Calculated properties

Ni3CuIn2 (P-6m2), at 6 GPa; PBEsol; volume strain ε_V -3.617 %
TiTaN2 (P-6m2), at 8 GPa; LDA; volume strain ε_V -2.210 %
trigonal Se (P3221), at 4 GPa; r²SCAN+D3(BJ); volume strain ε_V -14.92 %
LaTiO3 (P-3m1), at 2.5 GPa; PBE; volume strain ε_V -1.934 %
In2GaAlO6 (R3), at 8 GPa; PBEsol; volume strain ε_V -3.757 %
RuCoNiSi6 (I4mm), at 4.5 GPa; r²SCAN; volume strain ε_V -2.248 %
LiZn3B (P6/mmm), at 12 GPa; PBE; volume strain ε_V -12.57 %
Co2NiSi6 (P-3m1), at 4 GPa; PBEsol; volume strain ε_V -2.005 %
Ru2NiGe2Si (P3m1), at 3 GPa; PBEsol; volume strain ε_V -1.320 %
In4Ga4SSe7 (P3m1), at 8 GPa; PBE+D3(BJ); volume strain ε_V -14.68 %
RbInZr2O6 (I-42m), at 2 GPa; PBE; volume strain ε_V -1.325 %
K2NiF4-type Sr2TiO4, at 10 GPa; PBEsol; volume strain ε_V -6.051 %
TaVCSi (R3m), at 10 GPa; PBE; volume strain ε_V -4.683 %
hexagonal close-packed Os, at 7.5 GPa; r²SCAN; volume strain ε_V -1.643 %
InBSb2 (P3m1), at 4.5 GPa; PBEsol; volume strain ε_V -7.113 %
HfZr3N4 (P-3m1), at 12 GPa; PBEsol; volume strain ε_V -4.006 %
Mg3ZnO4 (P4/mmm), at 20 GPa; PBEsol; volume strain ε_V -9.252 %
RuFe2Ni (P4/mmm), at 15 GPa; PBE; volume strain ε_V -8.242 %
MnCdTe2 (R3m), at 0.5 GPa; PBEsol (remark: not the ground state); volume strain ε_V -1.121 %
KSbF6 (P4_2/mcm), at 10 GPa; PBEsol; volume strain ε_V -20.57 %
ZrSiC2 (P3m1), at 3 GPa; PBEsol; volume strain ε_V -1.726 %
Ba2TiPbO6 (P4/mmm), at 7.5 GPa; PBE; volume strain ε_V -5.147 %
Sr2ZrRuO6 (I4/m), at 1.5 GPa; PBEsol; volume strain ε_V -0.850 %
TiPtSe2Te2 (P-3m1), at 3 GPa; rev-vdW-DF2; volume strain ε_V -5.412 %